Relaxed structures from a DFT study of Cr on Al's site at the threading screw (c-type) dislocation in AlN (P63mc)

They can include metastable forms and reference structures, such as a clean host or a free molecule. Learned potentials proposed many of the starting structures, and made any amorphous part.

The defect in the dipole's cell (Al335CrN336, net moment 3 μB), relaxed in r2SCAN:
672
Lattice="17.0646 -18.8737 2.4891 20.2065 18.8737 -2.4891 0 0 9.9566" pbc="T T T"
N 26.646 11.68 -1.416
N 17.379 11.674 -1.337
N 15.848 14.329 -1.332
N 20.461 11.692 -1.211
N 23.554 11.693 -1.237
N 18.917 14.401 -1.114
N 22.011 14.402 -1.058
Al 14.23 9.892 -1.025
Al 26.672 9.878 -0.868
Al 15.8 7.224 -0.824
Al 17.352 9.885 -0.768
Al 15.798 12.542 -0.833
N 20.463 17.107 -0.814
Al 25.114 7.191 -0.736
Al 20.453 9.888 -0.655
Al 23.56 9.888 -0.688
Al 25.121 12.577 -0.677
Al 17.346 4.505 -0.553
Al 18.899 7.191 -0.645
Al 22.006 7.191 -0.616
Al 18.902 12.583 -0.632
Al 22.009 12.584 -0.579
Al 20.451 4.497 -0.458
Al 23.568 4.494 -0.508
Al 17.347 15.267 -0.534
Al 20.457 15.278 -0.404
Al 18.901 1.809 -0.224
Al 22.013 1.807 -0.209
N 4.919 4.51 -0.115
N 31.232 1.843 -0.015
Al 23.525 -0.883 0.128
Al 1.812 0.886 0.074
Al 4.904 0.884 0.081
Al 35.976 0.886 0.107
N 7.984 4.619 0.092
Al 14.119 -0.924 0.202
Al 7.944 0.928 0.245
Al 32.821 0.909 0.197
N 9.337 2.078 0.171
N 32.834 4.502 0.215
Al 26.57 -0.918 0.319
N 9.6 7.212 0.4
Al 15.769 -3.582 0.497
Al 25.08 -3.591 0.538
Al 6.458 3.598 0.474
N 11.157 9.898 0.543
N 11.069 -4.506 0.601
N 11.161 4.508 0.586
N 29.793 -4.495 0.667
Al 11.065 1.5 0.672
N 29.734 4.481 0.715
Al 12.668 -3.532 0.826
Al 29.709 -1.465 0.751
Al 7.981 6.353 0.804
N 12.71 7.209 0.759
Al 26.604 -6.337 0.896
Al 31.328 3.48 0.917
Al 9.451 3.775 0.879
N 28.194 7.181 0.894
N 14.259 9.905 0.877
Al 28.082 -3.755 0.956
N 12.874 1.964 1.038
N 26.636 9.872 1.031
N 7.981 -4.489 1.055
N 31.513 -1.948 1.096
N 26.622 4.483 1.143
N 14.281 4.556 1.098
N 15.816 7.214 1.077
N 17.361 9.905 1.131
N 15.805 12.61 1.062
Al 11.133 -6.289 1.181
N 9.566 -1.738 1.22
Al 11.119 6.308 1.165
N 25.083 7.186 1.16
N 20.45 9.897 1.246
N 23.542 9.895 1.212
N 25.094 12.594 1.226
Al 9.575 -8.995 1.325
Al 29.742 -6.291 1.268
N 4.905 -4.477 1.342
N 28.211 1.725 1.301
N 17.344 4.475 1.347
Al 29.786 6.266 1.297
N 18.9 7.185 1.255
N 21.993 7.185 1.286
Al 12.673 9.003 1.316
N 18.905 12.612 1.268
N 21.999 12.603 1.321
N 20.44 4.474 1.443
N 23.541 4.475 1.396
N 17.345 15.323 1.359
Al 9.568 -3.62 1.51
N 6.434 -1.776 1.523
Al 28.225 8.974 1.473
Al 14.221 11.696 1.469
N 20.449 15.307 1.495
Al 8.019 -6.303 1.552
Al 31.335 -3.668 1.623
N 34.429 -1.763 1.602
N 15.768 1.748 1.583
N 25.068 1.775 1.591
Al 28.209 3.606 1.597
Al 12.704 3.683 1.558
Al 14.236 6.347 1.575
Al 15.786 9.011 1.619
N 3.357 -1.77 1.658
N 18.878 1.769 1.677
N 21.983 1.771 1.692
Al 26.662 6.295 1.651
Al 25.105 8.982 1.723
Al 26.654 11.648 1.667
Al 17.337 11.696 1.741
Al 15.759 14.401 1.723
Al 17.333 6.299 1.815
Al 18.892 8.992 1.799
Al 21.999 8.99 1.836
Al 23.555 11.684 1.84
Al 6.472 -3.611 1.912
Al 15.771 3.607 1.917
Al 20.442 6.294 1.917
Al 23.551 6.294 1.87
Al 20.445 11.69 1.865
N 17.302 -0.931 1.996
N 20.424 -0.924 1.991
N 23.529 -0.93 2.032
N 1.811 0.926 1.974
N 4.908 0.931 1.987
N 35.982 0.933 2.002
Al 25.105 3.609 1.982
Al 18.88 14.391 1.962
Al 22 14.381 2.018
Al 3.361 -3.6 2.067
N 14.094 -0.978 2.122
N 7.95 0.94 2.11
N 32.877 0.93 2.06
Al 18.881 3.601 2.081
Al 21.992 3.601 2.101
Al 7.887 -0.887 2.219
N 26.577 -0.934 2.185
Al 32.811 -0.939 2.198
Al 10.675 -0.719 2.202
Al 14.135 0.946 2.19
N 18.874 -14.373 2.321
N 18.871 -3.612 2.265
N 21.986 -3.611 2.287
Al 4.898 -0.911 2.328
Al 35.967 -0.906 2.347
Al 29.34 0.757 2.319
Al 17.314 0.909 2.341
Al 26.53 0.893 2.294
Al 20.435 17.074 2.256
N 15.752 -14.372 2.411
N 20.43 -6.294 2.443
N 15.752 -3.62 2.393
N 25.099 -3.616 2.443
Al 1.806 -0.907 2.361
Al 20.427 0.91 2.378
Al 23.524 0.911 2.374
N 10.976 0.998 2.433
N 6.477 3.623 2.381
N 17.317 -11.688 2.509
N 20.429 -11.677 2.48
N 18.875 -8.989 2.519
N 17.318 -6.301 2.494
N 23.545 -6.299 2.542
N 29.625 -0.978 2.534
N 23.525 -11.643 2.602
N 15.766 -9.005 2.632
N 21.982 -8.976 2.554
N 14.2 -11.681 2.693
N 25.101 -8.99 2.736
N 14.208 -6.343 2.693
N 12.638 -3.684 2.731
Al 15.741 -1.77 2.731
Al 18.868 -1.782 2.671
Al 21.977 -1.781 2.694
Al 3.361 1.784 2.664
Al 34.416 1.757 2.744
N 9.555 3.699 2.738
N 8.027 6.33 2.704
Al 20.426 -15.294 2.845
N 26.648 -6.317 2.796
N 28.181 -3.684 2.815
Al 25.062 -1.781 2.829
Al 6.439 1.787 2.768
N 31.277 3.616 2.844
Al 17.324 -15.294 2.86
N 12.642 -8.997 2.888
Al 20.428 -4.477 2.92
Al 14.22 -15.301 3.025
Al 18.879 -12.596 3.026
N 11.078 -11.687 3.003
Al 17.328 -4.481 2.97
Al 23.531 -4.481 3.01
Al 9.494 1.853 3.041
Al 4.912 4.488 2.96
Al 15.777 -12.598 3.129
Al 21.973 -12.585 3.075
Al 17.335 -9.9 3.143
Al 20.429 -9.886 3.106
Al 18.882 -7.185 3.073
Al 21.977 -7.175 3.102
N 11.085 -6.307 3.082
Al 28.122 -1.837 3.117
N 11.16 6.283 3.066
Al 23.516 -9.867 3.223
N 9.536 -8.996 3.223
Al 15.791 -7.208 3.195
N 29.779 -6.27 3.168
Al 14.243 -4.542 3.178
Al 7.979 4.527 3.223
N 29.736 6.276 3.198
N 12.711 8.98 3.217
Al 14.23 -9.897 3.326
Al 25.071 -7.193 3.283
Al 26.604 -4.512 3.299
Al 12.727 -1.961 3.318
Al 32.893 4.501 3.254
Al 12.672 -12.599 3.381
N 9.426 -3.727 3.38
Cr 31.389 1.786 3.36
N 28.194 8.981 3.374
N 14.264 11.685 3.367
Al 26.635 -9.872 3.474
Al 12.68 -7.208 3.479
N 7.959 -6.333 3.453
N 31.293 -3.511 3.52
N 12.671 3.526 3.456
N 28.051 3.714 3.471
N 14.25 6.277 3.47
Al 9.567 7.199 3.471
N 15.808 8.983 3.517
Al 11.124 -9.905 3.628
Al 28.187 -7.18 3.585
N 26.605 6.332 3.552
N 25.08 8.996 3.623
Al 11.125 9.897 3.623
N 17.365 11.688 3.636
N 26.637 11.667 3.568
N 15.829 14.399 3.605
Al 11.102 -4.518 3.667
Al 11.076 4.501 3.684
N 17.347 6.272 3.713
N 18.904 8.98 3.698
N 21.996 8.986 3.737
N 23.549 11.7 3.741
Al 9.569 -7.214 3.84
Al 29.702 -4.484 3.765
N 6.43 -3.578 3.822
N 10.965 -1.374 3.799
N 15.786 3.564 3.808
Al 29.736 4.476 3.769
N 20.442 6.275 3.817
N 23.532 6.28 3.773
Al 12.664 7.197 3.848
N 20.456 11.695 3.767
N 25.064 3.577 3.893
N 18.91 14.404 3.864
N 22.011 14.406 3.92
N 3.341 -3.572 3.967
N 29.549 1.373 3.964
N 18.883 3.574 3.979
N 21.977 3.573 4
Al 28.218 7.193 3.961
Al 14.227 9.892 3.955
N 7.906 -0.869 4.067
N 32.741 -0.83 4.126
N 14.125 0.866 4.104
N 26.526 0.867 4.147
Al 26.664 9.873 4.113
Al 15.788 12.585 4.122
Al 7.969 -4.597 4.17
Al 9.289 -2.058 4.203
N 4.882 -0.877 4.228
N 35.942 -0.868 4.242
N 17.307 0.876 4.234
Al 14.198 4.49 4.151
Al 15.776 7.196 4.153
Al 25.087 7.22 4.243
Al 17.339 9.889 4.205
N 20.469 17.109 4.157
Al 31.066 -1.731 4.278
N 1.792 -0.877 4.26
N 20.421 0.879 4.277
N 23.505 0.875 4.273
Al 12.459 1.766 4.26
Al 27.88 2.067 4.328
Al 26.598 4.597 4.257
Al 18.883 7.191 4.33
Al 20.445 9.89 4.322
Al 23.551 9.898 4.29
Al 18.896 12.585 4.345
Al 25.119 12.581 4.301
Al 4.902 -4.504 4.42
Al 17.312 4.496 4.422
Al 21.991 7.196 4.364
Al 22.006 12.588 4.399
Al 17.345 15.275 4.438
Al 20.429 4.499 4.519
Al 23.532 4.504 4.474
N 15.806 -1.826 4.627
N 18.894 -1.811 4.571
N 22.008 -1.81 4.595
Al 34.338 -1.783 4.624
N 3.384 1.81 4.564
Al 15.706 1.803 4.602
Al 20.458 15.279 4.571
N 20.432 -15.26 4.746
Al 3.345 -1.807 4.742
Al 6.433 -1.809 4.659
N 25.143 -1.808 4.731
N 6.522 1.81 4.67
Al 18.859 1.807 4.747
Al 25.046 1.808 4.725
N 34.439 1.831 4.654
N 17.321 -15.258 4.76
N 20.445 -4.497 4.821
Al 21.969 1.808 4.774
N 14.205 -15.261 4.921
N 18.881 -12.576 4.926
N 17.333 -4.509 4.87
N 23.568 -4.498 4.913
N 9.702 1.858 4.898
N 4.943 4.5 4.863
N 15.764 -12.577 5.028
N 21.99 -12.568 4.976
N 17.331 -9.897 5.042
N 20.439 -9.881 5.007
N 18.886 -7.195 4.973
N 21.998 -7.184 5.003
N 28.321 -1.851 4.975
N 23.546 -9.871 5.122
N 15.789 -7.232 5.094
N 14.268 -4.619 5.074
Al 17.348 -0.883 5.068
Al 20.444 -0.884 5.069
Al 23.557 -0.881 5.119
Al 1.823 0.886 5.052
Al 4.938 0.881 5.07
Al 35.993 0.889 5.076
N 8.061 4.518 5.114
N 32.9 4.604 5.149
Al 17.327 -17.089 5.16
N 14.209 -9.888 5.225
N 25.113 -7.197 5.181
N 26.687 -4.512 5.191
N 12.914 -2.078 5.152
Al 14.307 -0.928 5.228
Al 26.749 -0.919 5.247
Al 8.132 0.923 5.174
N 31.484 2.064 5.234
N 12.646 -12.565 5.273
Al 18.891 -3.579 5.344
Al 32.941 0.938 5.259
Al 18.88 -14.393 5.399
N 26.671 -9.882 5.373
N 12.65 -7.214 5.382
Al 21.995 -3.578 5.365
N 9.613 7.199 5.369
Al 15.776 -14.398 5.488
N 11.091 -9.903 5.53
N 28.238 -7.194 5.484
Al 20.437 -6.276 5.522
Al 15.793 -3.598 5.458
Al 25.102 -3.577 5.532
Al 6.482 3.581 5.469
N 11.159 9.889 5.523
Al 17.334 -11.699 5.587
Al 20.429 -11.686 5.558
Al 18.885 -8.986 5.596
Al 21.979 -8.973 5.634
Al 17.341 -6.289 5.568
Al 23.54 -6.276 5.624
N 11.09 -4.508 5.566
N 11.181 4.503 5.577
Al 23.517 -11.667 5.69
Al 15.795 -9.009 5.711
N 9.54 -7.208 5.74
N 29.807 -4.492 5.659
Al 11.185 -1.501 5.651
N 29.707 4.499 5.669
N 12.706 7.194 5.745
Al 14.232 -11.689 5.762
Al 25.083 -8.982 5.815
Al 14.269 -6.354 5.786
Al 29.755 1.526 5.792
Al 9.583 3.529 5.8
Al 8.021 6.297 5.775
Al 26.642 -6.287 5.868
Al 12.8 -3.775 5.86
Al 28.205 -3.519 5.879
Al 31.422 3.78 5.937
N 28.184 7.206 5.864
N 14.262 9.886 5.853
Al 12.678 -9.005 5.966
N 9.376 -1.964 6.015
N 14.268 4.487 6.034
N 15.81 7.19 6.049
N 26.645 9.898 6.013
N 15.846 12.548 6.023
Al 11.123 -11.698 6.088
Al 11.131 -6.308 6.146
N 7.968 -4.555 6.075
N 27.956 1.979 6.144
N 25.073 7.215 6.144
N 17.369 9.878 6.104
N 31.311 -1.707 6.243
N 12.683 1.737 6.2
N 26.592 4.564 6.163
Al 11.116 6.287 6.155
N 18.902 7.179 6.232
N 20.454 9.893 6.224
N 23.543 9.906 6.191
N 18.919 12.597 6.247
N 25.106 12.606 6.201
Al 9.576 -9 6.299
Al 29.739 -6.273 6.258
N 4.903 -4.471 6.32
N 17.343 4.477 6.325
Al 29.772 6.298 6.263
N 21.993 7.186 6.265
Al 12.675 8.991 6.294
N 22.008 12.605 6.299
N 17.387 15.3 6.348
N 20.442 4.473 6.421
N 23.535 4.476 6.374
Al 14.238 11.675 6.436
Al 9.546 -3.683 6.536
Al 31.308 -3.595 6.545
N 34.447 -1.763 6.527
N 15.816 1.776 6.507
Al 12.681 3.619 6.488
Al 14.23 6.302 6.529
Al 28.228 8.994 6.453
N 20.475 15.304 6.47
Al 8.013 -6.345 6.554
N 3.37 -1.766 6.643
N 6.481 -1.748 6.555
N 18.893 1.771 6.649
N 25.089 1.75 6.621
Al 28.161 3.699 6.65
Al 15.787 8.991 6.591
Al 26.678 11.685 6.645
N 21.993 1.768 6.676
Al 26.65 6.349 6.655
Al 25.107 9.006 6.706
Al 17.361 11.658 6.718
Al 15.847 14.29 6.718
Al 17.335 6.296 6.792
Al 23.552 6.297 6.849
Al 18.899 8.981 6.776
Al 22.005 8.991 6.815
Al 20.459 11.684 6.845
Al 23.566 11.692 6.819
Al 6.478 -3.606 6.891
Al 15.777 3.61 6.894
Al 20.445 6.292 6.896
Al 18.917 14.374 6.942
Al 3.365 -3.598 7.049
N 17.346 -0.93 6.974
N 20.45 -0.924 6.97
N 23.569 -0.931 7.015
N 1.827 0.927 6.952
N 4.949 0.932 6.965
N 35.992 0.937 6.979
Al 25.103 3.607 6.961
Al 22.022 14.38 6.997
N 17.333 -17.058 7.06
N 14.301 -0.942 7.093
N 8.156 0.977 7.095
N 32.927 0.962 7.123
Al 18.886 3.602 7.056
Al 21.995 3.599 7.082
N 18.887 -3.612 7.245
N 26.772 -0.971 7.168
Al 8.114 -0.946 7.164
Al 32.989 -0.879 7.225
Al 11.578 0.714 7.183
Al 14.364 0.885 7.202
Al 26.711 0.945 7.25
Al 20.484 17.069 7.241
N 18.886 -14.374 7.299
N 22.001 -3.613 7.265
Al 1.82 -0.907 7.339
Al 4.935 -0.908 7.31
Al 35.994 -0.904 7.323
Al 30.205 -0.703 7.251
Al 17.352 0.911 7.316
N 15.771 -14.364 7.388
N 20.438 -6.297 7.422
N 15.775 -3.623 7.365
N 25.119 -3.616 7.428
N 11.273 -1.003 7.414
Al 20.443 0.909 7.357
Al 23.55 0.909 7.362
N 6.497 3.619 7.364
N 17.328 -11.684 7.487
N 20.441 -11.682 7.459
N 18.882 -8.991 7.497
N 21.992 -8.985 7.534
N 17.328 -6.303 7.47
N 23.554 -6.298 7.523
N 29.88 1.012 7.539
N 23.55 -11.674 7.586
N 15.775 -8.995 7.611
Al 3.382 1.783 7.638
N 14.221 -11.651 7.662
N 25.107 -8.998 7.712
N 14.225 -6.329 7.686
N 12.696 -3.7 7.719
Al 18.895 -1.782 7.653
Al 22.001 -1.783 7.67
Al 6.51 1.769 7.703
N 9.612 3.682 7.706
N 8.04 6.339 7.667
Al 17.336 -15.291 7.839
Al 20.441 -15.295 7.823
N 26.663 -6.332 7.759
N 28.235 -3.671 7.786
Al 15.813 -1.787 7.753
Al 25.13 -1.767 7.766
Al 34.466 1.797 7.766
N 31.339 3.702 7.794
N 12.646 -8.988 7.866
Al 17.342 -4.486 7.945
Al 20.44 -4.479 7.898
Al 4.922 4.48 7.942
Al 14.237 -15.272 7.991
Al 18.887 -12.596 8.005
N 11.086 -11.673 7.992
N 11.09 -6.282 8.047
Al 23.543 -4.477 7.992
Al 12.757 -1.855 8.024
Al 15.787 -12.587 8.103
Al 21.985 -12.594 8.057
Al 17.341 -9.896 8.122
Al 20.435 -9.889 8.085
Al 18.889 -7.186 8.051
Al 21.984 -7.18 8.08
Al 31.392 1.861 8.096
N 11.164 6.303 8.057
Al 23.528 -9.886 8.199
N 9.54 -8.975 8.201
Al 15.802 -7.202 8.182
N 29.785 -6.294 8.159
Al 14.272 -4.526 8.205
Al 26.63 -4.53 8.231
Al 8.007 4.539 8.152
N 29.739 6.275 8.164
N 12.713 8.989 8.194
Al 14.241 -9.877 8.305
Al 25.08 -7.199 8.253
Al 9.524 1.959 8.294
Al 32.92 4.517 8.278
N 14.269 11.678 8.337
Al 12.71 -12.536 8.368
Al 26.637 -9.885 8.45
N 8 -6.274 8.45
N 31.453 -3.712 8.418
N 9.579 -3.526 8.434
Al 28.153 -1.949 8.373
N 12.824 3.725 8.358
N 14.29 6.331 8.43
N 28.197 8.976 8.353
Al 12.684 -7.196 8.452
N 28.223 3.538 8.541
N 26.646 6.278 8.549
Al 9.568 7.201 8.454
N 15.821 8.997 8.493
Al 11.126 -9.887 8.609
Al 28.19 -7.19 8.568
Al 11.148 4.516 8.643
N 25.095 8.982 8.604
Al 11.124 9.891 8.601
Al 11.175 -4.501 8.664
Al 29.778 -4.501 8.723
N 17.362 6.279 8.695
N 23.548 6.271 8.748
N 18.914 8.976 8.678
N 22.004 8.982 8.715
Al 9.586 -7.193 8.83
N 6.464 -3.563 8.782
N 29.918 -1.368 8.845
N 11.286 1.371 8.778
N 15.819 3.577 8.805
Al 29.826 4.494 8.773
N 20.455 6.273 8.796
Al 12.68 7.21 8.815
N 3.365 -3.571 8.947
N 25.102 3.565 8.852
N 14.344 0.867 9.05
N 18.907 3.573 8.956
N 22.002 3.573 8.981
Al 28.234 7.185 8.953
Al 8.051 -4.489 9.129
N 8.125 -0.865 9.079
N 32.989 -0.868 9.072
Al 31.597 -2.044 9.239
Al 9.79 -1.766 9.236
N 1.829 -0.878 9.238
N 4.943 -0.875 9.203
N 36.012 -0.873 9.222
N 17.367 0.877 9.215
N 26.749 0.869 9.159
Al 12.961 2.056 9.183
Al 26.686 4.489 9.219
Al 14.28 4.596 9.15
N 20.455 0.88 9.256
N 23.57 0.877 9.255
Al 28.425 1.756 9.301
Al 4.935 -4.492 9.396
N 3.361 1.813 9.536
Al 6.543 -1.802 9.575
N 18.868 -1.809 9.554
N 21.983 -1.811 9.569
N 6.447 1.826 9.598
Al 15.815 1.809 9.644
Al 25.166 1.804 9.645
N 34.41 1.822 9.649
N 17.329 -15.257 9.739
N 20.443 -15.26 9.722
Al 3.389 -1.805 9.713
N 15.73 -1.81 9.654
N 25.076 -1.821 9.662
Al 34.466 -1.81 9.664
N 17.309 -4.5 9.848
N 20.43 -4.497 9.799
N 14.217 -15.241 9.889
N 18.882 -12.574 9.905
N 23.545 -4.505 9.891
N 12.549 -1.86 9.881
N 15.769 -12.567 10.004
N 21.993 -12.575 9.956
N 17.325 -9.886 10.022
N 20.435 -9.882 9.986
N 18.876 -7.19 9.952
N 21.987 -7.188 9.98
Al 20.427 -0.884 10.047
Al 17.34 -17.088 10.14
N 23.539 -9.879 10.097
N 15.765 -7.2 10.079
N 26.614 -4.604 10.127
N 14.19 -4.519 10.096
Al 17.312 -0.881 10.058
N 14.209 -9.877 10.205
N 25.09 -7.224 10.153
N 27.978 -2.053 10.211
N 12.666 -12.551 10.267
Al 18.875 -3.578 10.322
Al 21.98 -3.578 10.343
Al 18.887 -14.393 10.377
N 26.667 -9.884 10.352
N 12.637 -7.201 10.351
Al 15.786 -14.386 10.466
Al 20.431 -11.688 10.536
N 11.091 -9.893 10.507
N 28.224 -7.201 10.471
Al 20.429 -6.275 10.5
Al 17.336 -11.691 10.565
Al 18.882 -8.983 10.575
Al 21.976 -8.976 10.61
Al 17.33 -6.28 10.551
Al 23.528 -6.283 10.597
Al 23.52 -11.672 10.659
Al 15.787 -8.989 10.692
N 9.542 -7.198 10.728
Al 14.243 -11.675 10.752
Al 25.073 -8.997 10.792
Al 14.229 -6.298 10.758
Al 12.677 -8.991 10.944
Al 11.128 -11.688 11.062
N 17.32 -17.06 12.039
